harmonic transition-state theory on r2SCAN+rVV10//rev-vdW-DF2 run on reaction Zr(CH3NCH2)* → Zr* + CH3NCH2* on Al-terminated D023-ZrAl3(110) (remark: the same calculation in rev-vdW-DF2 missed its lab check on barriers) finished: log10(k1/s⁻¹), forward step, T = 200 °C = -1.6, log10(k1/s⁻¹), forward step, T = 300 °C = 0.9, log10(k1/s⁻¹), forward step, T = 400 °C = 2.7, log10 of the reverse reaction rate per site in s⁻¹ at unit coverages and 300 °C = 8.3
harmonic transition-state theory on optB88-vdW//rev-vdW-DF2 run on acac ligand detachment from Mo(acac)3* to give Mo(acac)2* + acac* on Mo(110) with Si preadsorbed at 11.4 × 10¹⁴ atoms/cm², 1.75 nm² cell, acac: acetylacetonate (remark: the same calculation in rev-vdW-DF2 missed its lab check on clean surfaces' barriers; the barrier may be far too high, as the path may not begin at the reactant's lowest pose; the path may rise further; only an estimate, as no saddle converged; may be too fast, as any rise to the separated fragments isn't counted) finished: log10(k1/s⁻¹), forward step, T = 200 °C = 1.4, log10(k1/s⁻¹), forward step, T = 300 °C = 3.5, log10(k1/s⁻¹), forward step, T = 400 °C = 5.1, reactive sticking coefficient at 300 °C (log10) = -3.0
harmonic transition-state theory on optB88-vdW//rev-vdW-DF2 run on reaction Ni(tmeda)(CH3)Cl* → Ni(tmeda)Cl* + CH3* on Al-terminated Ni2Al3(10-11), tmeda: tetramethylethylenediamine (remark: the same calculation in rev-vdW-DF2 missed its lab check on barriers; a bond is so stretched that an adsorbate may be little more than its pieces) finished: log10(k1/s⁻¹), forward step, T = 200 °C = 9.7, log10(k1/s⁻¹), forward step, T = 300 °C = 10.3, log10(k1/s⁻¹), forward step, T = 400 °C = 10.7
harmonic transition-state theory on RPBE//rev-vdW-DF2 run on the reaction Si2H6* + F* → SiH3SiH2* + HF* on Si-terminated C54-TiSi2(111) precovered with 15.4 F per nm², 1.36 nm² cell (remark: the surface itself rearranges; the layer rearranges into a lower form than its reference; it may split as it lands; an adsorbed state may be short-lived; the layer has a lower arrangement that the search missed; may include a further rebuilding of the surface) finished: log10 of the forward reaction rate per site in s⁻¹ at unit coverages and 200 °C = -18.0, log10 of the forward reaction rate per site in s⁻¹ at unit coverages and 300 °C = -12.9, log10 of the forward reaction rate per site in s⁻¹ at unit coverages and 400 °C = -9.3
harmonic transition-state theory on RPBE//rev-vdW-DF2 run on RuH(PF₃)₂* dissociation into RuH(PF₃)* and PF₃* on the Al/Ru-terminated RuAl(110) surface finished: log10(k1/s⁻¹), forward step, T = 200 °C = 9.8, log10(k1/s⁻¹), forward step, T = 300 °C = 10.3, log10(k1/s⁻¹), forward step, T = 400 °C = 10.6
harmonic transition-state theory on rev-vdW-DF2 run on the reaction Si2Cl6* → SiCl2SiCl3* + Cl* on Si-terminated NbSi2(10-12) precovered with 7.8 Cl per nm², 1.53 nm² cell (remark: this method missed its lab check on clean surfaces' barriers; the surface itself rearranges; the layer rearranges into a lower form than its reference; counts from the reactant's rearranged layer; only an estimate, as no saddle converged; may be too fast, as any rise to the separated fragments isn't counted) finished: log10(k1/s⁻¹), forward step, T = 200 °C = -12.0, log10(k1/s⁻¹), forward step, T = 300 °C = -7.9, log10(k1/s⁻¹), forward step, T = 400 °C = -5.0
harmonic transition-state theory on RPBE//rev-vdW-DF2 run on reaction CH3OH* → CH3* + OH* on Ru(0001) precovered with 1.3 dmbd per nm², 1.59 nm² cell, dmbd: 2,3-dimethylbutadiene (remark: only an estimate, as no saddle converged) finished: log10(k1/s⁻¹), forward step, T = 200 °C = -1.3, log10(k1/s⁻¹), forward step, T = 300 °C = 1.2, log10(k1/s⁻¹), forward step, T = 400 °C = 2.9, log10 of the reverse reaction rate per site in s⁻¹ at unit coverages and 300 °C = -4.0, log10 of the reactive sticking coefficient at 300 °C, neglecting site blocking by the layer = -15.6
harmonic transition-state theory on optB88-vdW//rev-vdW-DF2 run on reaction HCOOH* → COOH* + H* on Ir(211) precovered with 1.6 hfac per nm², 1.82 nm² cell, hfac: hexafluoroacetylacetonate (remark: the same calculation in rev-vdW-DF2 missed its lab check on clean surfaces' barriers; the barrier may be too high, as the path starts above the reactants' lowest state; the path may rise further; only an estimate, as no saddle converged) finished: log10(k1/s⁻¹), forward step, T = 200 °C = 6.8, log10(k1/s⁻¹), forward step, T = 300 °C = 7.8, log10(k1/s⁻¹), forward step, T = 400 °C = 8.4, log10 of the reverse reaction rate per site in s⁻¹ at unit coverages and 300 °C = 0.7
harmonic transition-state theory on optB88-vdW//rev-vdW-DF2 run on the reaction SiBrCH3* → SiCH3* + Br* on Si-terminated Mo5Si3(110) (remark: the same calculation in rev-vdW-DF2 missed its lab check on barriers) finished: log10(k1/s⁻¹), forward step, T = 200 °C = 7.1, log10(k1/s⁻¹), forward step, T = 300 °C = 8.0, log10(k1/s⁻¹), forward step, T = 400 °C = 8.7, log10 of the reverse reaction rate per site in s⁻¹ at unit coverages and 300 °C = 3.8
harmonic transition-state theory on r2SCAN+rVV10//rev-vdW-DF2 run on Al(N(CH₃)₂)2(EtCp)_ads → Al(N(CH₃)₂)(EtCp)_ads + N(CH₃)₂_ads on the Al/Co-terminated CoAl (110) surface (remark: the same calculation in rev-vdW-DF2 missed its lab check on barriers; an adsorbate's ring lies on the surface, and has nearly left its metal; the slab's lower magnetic state isn't used) finished: log10(k1/s⁻¹), forward step, T = 200 °C = 2.2, log10(k1/s⁻¹), forward step, T = 300 °C = 4.0, log10(k1/s⁻¹), forward step, T = 400 °C = 5.2, log10 of the reverse reaction rate per site in s⁻¹ at unit coverages and 300 °C = 2.4
harmonic transition-state theory on r2SCAN+rVV10//rev-vdW-DF2 run on the reaction Sc(Me-amd)(Cp)* → Sc(Me-amd)* + (Cp)* on Sc/Si-terminated ScSi(010) (axes c < a < b), Me-amd: N,N'-dimethylacetamidinate (remark: the same calculation in rev-vdW-DF2 missed its lab check on barriers) finished: log10(k1/s⁻¹), forward step, T = 200 °C = -4.5, log10(k1/s⁻¹), forward step, T = 300 °C = -1.5, log10(k1/s⁻¹), forward step, T = 400 °C = 0.7, log10 of the reverse reaction rate per site in s⁻¹ at unit coverages and 300 °C = 8.6
harmonic transition-state theory on RPBE//rev-vdW-DF2 run on SiH₄* dissociation to SiH₃* + H* on Cl/Rh(211) with 5.6 Cl atoms/nm², 1.07 nm² cell (remark: an adsorbed state may be short-lived; only a state on top of the layer, and a chemisorbed one may have been missed; it may split as it lands; no saddle, as the path falls straight to the products; the reactant is unbound in this method, so this means little) finished: log10(k1/s⁻¹), forward step, T = 200 °C = 7.5, log10(k1/s⁻¹), forward step, T = 300 °C = 8.1, log10(k1/s⁻¹), forward step, T = 400 °C = 8.5
harmonic transition-state theory on RPBE//rev-vdW-DF2 run on reaction C2H6* → 2 CH3* on Mo/Si-terminated tetragonal MoSi2(110) (remark: the reactant is unbound in this method, so this means little) finished: log10(k1/s⁻¹), forward step, T = 200 °C = -17.8, log10(k1/s⁻¹), forward step, T = 300 °C = -12.6, log10(k1/s⁻¹), forward step, T = 400 °C = -8.9
harmonic transition-state theory on RPBE//rev-vdW-DF2 run on the reaction CH3OH* → CH2OH* + H* on Al/Cu-terminated θ-CuAl2(101) finished: log10(k1/s⁻¹), forward step, T = 200 °C = -6.4, log10(k1/s⁻¹), forward step, T = 300 °C = -3.1, log10(k1/s⁻¹), forward step, T = 400 °C = -0.8, log10 of the reverse reaction rate per site in s⁻¹ at unit coverages and 300 °C = 1.1, reactive sticking coefficient at 300 °C (log10) = -17.5
harmonic transition-state theory on rev-vdW-DF2 run on Al(acac)(CH₃)* → Al(CH₃)* + acac* step on the aluminum-terminated NiAl(100) surface, acac: acetylacetonate (remark: this method missed its lab check on barriers) finished: log10(k1/s⁻¹), forward step, T = 200 °C = 3.3, log10(k1/s⁻¹), forward step, T = 300 °C = 5.2, log10(k1/s⁻¹), forward step, T = 400 °C = 6.5, log10 of the reverse reaction rate per site in s⁻¹ at unit coverages and 300 °C = 5.1
harmonic transition-state theory on RPBE//rev-vdW-DF2 run on elementary step AlHF₂* + * → AlHF* + F* on Pt(111) (remark: no saddle was found on the path) finished: log10(k1/s⁻¹), forward step, T = 200 °C = 0.4, log10(k1/s⁻¹), forward step, T = 300 °C = 2.7, log10(k1/s⁻¹), forward step, T = 400 °C = 4.4, log10 of the reverse reaction rate per site in s⁻¹ at unit coverages and 300 °C = 12.7, reactive sticking coefficient at 300 °C (log10) = -11.2
harmonic transition-state theory on r2SCAN+rVV10//rev-vdW-DF2 run on WCl₅* + Si* → WCl₄* + SiCl* step on Si-terminated tetragonal WSi₂(112) bearing a Si precoverage of 14.5 atoms per nm², 1.24 nm² cell (remark: the same calculation in rev-vdW-DF2 missed its lab check on clean surfaces' barriers; the barrier may be too high, as the path starts above the reactants' lowest state; the surface itself rearranges; the search may have missed a lower arrangement of the layer; the path may rise further; only an estimate, as no saddle converged; further bonds break past the saddle) finished: log10 of the forward reaction rate per site in s⁻¹ at unit coverages and 200 °C = -10.2, log10 of the forward reaction rate per site in s⁻¹ at unit coverages and 300 °C = -6.2, log10 of the forward reaction rate per site in s⁻¹ at unit coverages and 400 °C = -3.4
harmonic transition-state theory on r2SCAN+rVV10//rev-vdW-DF2 run on reaction NiCp(NO)* → Ni(Cp)* + NO* on Ni/Si-terminated NiSi(111) precovered with 2.6 N(CH3)2 per nm², 1.16 nm² cell (remark: the same calculation in rev-vdW-DF2 missed its lab check on clean surfaces' barriers; the layer rearranges into a higher form than its reference, and a lower one may exist; an adsorbed state may be short-lived; may be too fast, as any rise to the separated fragments isn't counted) finished: log10(k1/s⁻¹), forward step, T = 200 °C = 5.2, log10(k1/s⁻¹), forward step, T = 300 °C = 6.6, log10(k1/s⁻¹), forward step, T = 400 °C = 7.6
harmonic transition-state theory on optB88-vdW//rev-vdW-DF2 run on elementary step *Hf(NH₃)Cl₂ → *Hf(HCl)(NH₂)Cl on the Hf/N-terminated (100) surface of HfN (remark: the same calculation in rev-vdW-DF2 missed its lab check on barriers; only an estimate, as no saddle converged) finished: log10(k1/s⁻¹), forward step, T = 200 °C = -3.0, log10(k1/s⁻¹), forward step, T = 300 °C = -0.2, log10(k1/s⁻¹), forward step, T = 400 °C = 1.8, log10 of the reverse rate coefficient in s⁻¹ at 300 °C = 12.3
harmonic transition-state theory on rev-vdW-DF2 run on the reaction Cu(Me-amd)* + H* → Cu* + HMe-amd* on Al/Cu-terminated η2-CuAl(001) (axes b < c < a), HMe-amd: N,N'-dimethylacetamidine, Me-amd: N,N'-dimethylacetamidinate (remark: this method missed its lab check on barriers; the saddle is only one stage's, and another may be higher; DFT didn't follow the whole path) finished: log10 of the forward reaction rate per site in s⁻¹ at unit coverages and 200 °C = -3.3, log10 of the forward reaction rate per site in s⁻¹ at unit coverages and 300 °C = -0.6, log10 of the forward reaction rate per site in s⁻¹ at unit coverages and 400 °C = 1.3, log10 of the reverse reaction rate per site in s⁻¹ at unit coverages and 300 °C = 2.3
harmonic transition-state theory on rev-vdW-DF2 run on surface reaction AlH(CH₃)₂(ads) → Al(CH₃)₂(ads) + H(ads) on Al/Ir-terminated IrAl(110) initially covered with CH₂CHCH₂ at 2.9 per nm², 1.02 nm² cell (remark: this method missed its lab check on clean surfaces' barriers; an earlier saddle may be higher) finished: log10(k1/s⁻¹), forward step, T = 200 °C = 0.7, log10(k1/s⁻¹), forward step, T = 300 °C = 2.9, log10(k1/s⁻¹), forward step, T = 400 °C = 4.5, log10 of the reverse reaction rate per site in s⁻¹ at unit coverages and 300 °C = 2.0, log10 of the reactive sticking coefficient at 300 °C, neglecting site blocking by the layer = 0.0
harmonic transition-state theory on rev-vdW-DF2 run on splitting of surface-bound Si₃H₈ into adsorbed SiH₃SiHSiH₃ and one hydrogen adatom on the silicon-terminated (101̄2) face of TaSi₂ precovered with 7.9 bromine atoms per square nanometer, 1.53 nm² cell (remark: this method missed its lab check on clean surfaces' barriers; the surface itself rearranges; an adsorbed state may be short-lived; it may split as it lands; the layer has a lower arrangement that the search missed; the layer rearranges into a higher form than its reference, and a lower one may exist; may include a further rebuilding of the surface; only an estimate, as no saddle converged) finished: log10(k1/s⁻¹), forward step, T = 200 °C = -7.4, log10(k1/s⁻¹), forward step, T = 300 °C = -4.2, log10(k1/s⁻¹), forward step, T = 400 °C = -1.8
harmonic transition-state theory on r2SCAN+rVV10//rev-vdW-DF2 run on reaction Si2Cl6* → 2 SiCl3* on Ni-terminated δ-Ni2Si(100) (axes b < a < c) precovered with 3.8 Cl per nm², 1.05 nm² cell (remark: the same calculation in rev-vdW-DF2 missed its lab check on clean surfaces' barriers; the layer rearranges into a higher form than its reference, and a lower one may exist; the barrier may be too high, as the path starts above the reactants' lowest state; the surface itself rearranges; only an estimate, as no saddle converged; may be too fast, as any rise to the separated fragments isn't counted) finished: log10(k1/s⁻¹), forward step, T = 200 °C = 6.5, log10(k1/s⁻¹), forward step, T = 300 °C = 7.4, log10(k1/s⁻¹), forward step, T = 400 °C = 8.0